Compound	Symmetry	Case	Theory	Result
scheelite-type BaMoO₄	I4₁/a	under uniaxial strain of +0.8% in the [100] direction	HSE06+BSE	exciton binding energy (lowest direct state) 2.021 eV; energy of the first bright exciton 3.878 eV; RI at 589 nm (incl. excitons) 1.948
BeCdSi₂As₄	I-4	under uniaxial strain of -1.5% in the [001] direction	WC	ΔE vs. the undeformed cell 1.136 meV per atom; uniaxial stress (tension positive) -1.113 GPa